First-principles data

P/1H-WSe2 (one P atom, pristine free-standing monolayer) by r2SCAN+rVV10 (remark: bonds of the sheet break open; a trap on the path costs more to leave; the atom probably desorbs more easily than it passes) → zero-point energy correction to the permeation barrier from the adsorption site 0.03 eV
otherwise H-covered Si(111), band of the Si-H stretch of SiH bonded to three Si (2 modes per cell) at the reacting site after the step B2H6(g) → BH3* + BH3(g) (at two neighbouring top atoms (bare Si and bare Si)), 1.2 nm² cell by rev-vdW-DF2 (remark: the product may have lower forms) → mean bond length ⟨r⟩ of the stretching bonds 1.504 Å
tantalum nitride [No. 189], I interstitial migration, relaxed state I sitting on a N site, N expelled, highest migration saddle along [001], I surrounded by 6 Ta and 8 N, host Ta atoms moved off lattice positions by r2SCAN → minimum I-Ta distance 2.44 Å, minimum I-N distance 2.46 Å, d(I–V_Ta) with the vacancy at the nearest ideal Ta site 1.43 Å
Ga interstitial at the a-SiO2/a-InGaZnO4 interface, structural model 2, within amorphous SiO2, 2.3 Å off interface 2, attached to 5 O in charge state q = +3, to 1 O in charge state q = +1 by HSE06 (remark: one site in one model; not converged with the cell's size; an unsure charge correction; its depth differs with its charge; this method missed its lab check) → U_eff (q = +2) -2.17 eV